Simulation summary

ordered InSe0.25S0.75 in #160 by LDA (remark: doubtful: it includes the strain energy of another functional's geometry) → energy relative to the composition-weighted average of InSe and InS in their R3m forms 4.892 meV/atom
ordered InSe0.5S0.5 in #160 by PBE0 (remark: doubtful: it includes the strain energy of another functional's geometry) → energy relative to the composition-weighted average of InSe and InS in their R3m forms 7.566 meV/atom